| Crystal | Case | Theory | Remark | Result |
|---|---|---|---|---|
| breakdown of CH3OH* into CH3* and OH* on an Ru(0001) surface carrying a preadsorbed O layer of 11.8 atoms per nm² | surface cell area 1.02 nm² | harmonic transition-state theory on RPBE//rev-vdW-DF2 | the barrier may be too high, as the path starts above the reactants' lowest state | base-10 logarithm of the forward reaction rate constant in s⁻¹ at 200 °C -11.8; base-10 logarithm of the forward reaction rate constant in s⁻¹ at 300 °C -7.4; base-10 logarithm of the forward reaction rate constant in s⁻¹ at 400 °C -4.3; lg(k_rev/s⁻¹) at 300 °C, site-normalised, unit coverages -2.6; log10(reaction probability per collision from the gas) at 300 °C, site blocking by the layer ignored -24.7 |
| surface reaction cyclo[C(CH3)CH2CH2CH2CH2](ads) → cyclo[C(CH3)CH2CH2CH2CH](ads) + H(ads) on Rh(100) | - | harmonic transition-state theory on optB88-vdW//rev-vdW-DF2 | the same calculation in rev-vdW-DF2 missed its lab check on barriers | base-10 logarithm of the forward reaction rate constant in s⁻¹ at 200 °C 12.0; base-10 logarithm of the forward reaction rate constant in s⁻¹ at 300 °C 12.1; base-10 logarithm of the forward reaction rate constant in s⁻¹ at 400 °C 12.2; lg(k_rev/s⁻¹) at 300 °C, site-normalised, unit coverages 7.0 |